Simulation summary

1. Mn3Cr3O8 (R-3m, no. 166): r2SCAN (remark: not the ground state; doubtful: it includes the strain energy of another functional's geometry) formation energy from the elements -2.26 eV/atom
2. PbAl2ZrO6 (Imm2, no. 44): PW91 (remark: doubtful: it includes the strain energy of another functional's geometry) formation energy from the elements -2.61 eV/atom